crystal, space group, case, functional, remark, result
YMnPt6, P4/mmm, -, r²SCAN+rVV10, -, density of states within about 0.4 eV of the Fermi energy 0.693 states/eV per atom; electron spin polarization in an energy window around EF 6.59 %; largest local magnetic moment (spin contribution) 4.211 μ_B
AgCu₄, "P4/nmm, no. 129", "(101) slab, t_film = 10.7 Å", WC, -, work function φ 4.29 eV
Pt5Ni7, C2/m, "(001) surface, 5.5 Å film", r2SCAN, -, specific surface energy 2.41 J m⁻²
Cr₂Ru, "Fd3̄m, no. 227", "neutral missing Ru atom, 24-atom supercell", MS2, -, density of states within about 0.4 eV of the Fermi energy 0.813 states/eV per atom
Ti2Ge, -, "(10-10) film, about 12 Å thick, with Zr for the outermost Ti", HSE06, doubtful: this k-mesh is coarse for a metal, work function φ 3.41 eV
Al₂SeSTe, "Cc, no. 9", -, LDA, -, calculated band gap 2.40 eV
β-tellurium trioxide, -, "(101̄0) slab, t_film = 7.2 Å", HISS, -, electron affinity 7.03 eV
MgZn₅O₆, "C2/m, no. 12", "neutral antisite Mg on the Zn sublattice (site 1 of 3), 36-atom host supercell, chemical potentials taken from the elemental phases", PBEsol, -, formation enthalpy -2.86 eV
AcAt₃, -, "(0001)-oriented slab, thickness ≈ 12 Å", sX-LDA, -, VBM depth below vacuum 6.29 eV
BaMgZn₂, "R3̄m, no. 166", -, r2SCAN, -, density of states within about 0.4 eV of the Fermi energy 0.675 states/eV per atom
GdFe2B2, I4/mmm, "(101) surface, 10.0 Å film", r2SCAN, doubtful: this method may have relaxed the cell to another structure than the given one, density of states within about 0.2 eV of the Fermi energy 0.333 states/eV per atom; electron spin polarization in an energy window around EF 39.45 %
Sr₂Cu₃S₄O, "Imm2, no. 44", -, PBEsol, -, formation energy -0.96 eV/atom